At the ωB97X-D3(BJ) level, the gas-phase abstraction Nb(CH3)3Cl2 + H → Nb(CH2)(CH3)2Cl2 + H2 (remark: a species has a lower, rearranged form) shows a Hirshfeld partial charge on the Nb atom of the first product of 0.76 e.